Relaxed structures from a DFT study of the gas-phase reaction Hf(CH3)2Cp2 + Si(CH3)(OSiH3)3 → Hf(CH3)3Cp + Si(OSiH3)3(cyclo[CHCHCHCHCH]); second reactant: a molecular model of a methyl, surface modeled: a low-k organosilicate

They can include metastable forms and fragments. Learned potentials proposed many of the starting structures.

A free molecule (8 C, 14 H and 1 Hf atoms, singlet), relaxed in ωB97X-D3(BJ):
23
pbc="F F F"
Hf 0.304 0.277 0.025
C 0.43 1.293 2.004
H 1.309 1.966 1.984
H 0.569 0.603 2.856
H -0.451 1.919 2.231
C 0.12 1.938 -1.448
H 0.986 2.614 -1.309
H -0.791 2.549 -1.312
H 0.135 1.605 -2.501
C 2.335 -0.57 -0.323
H 2.609 -1.381 0.376
H 3.071 0.245 -0.181
H 2.478 -0.959 -1.348
C -1.802 -0.777 0.91
H -2.232 -0.377 1.827
C -0.837 -1.813 0.824
H -0.388 -2.339 1.667
C -0.535 -2.026 -0.545
H 0.177 -2.75 -0.939
C -1.311 -1.115 -1.307
H -1.297 -1.01 -2.392
C -2.093 -0.345 -0.41
H -2.783 0.453 -0.687
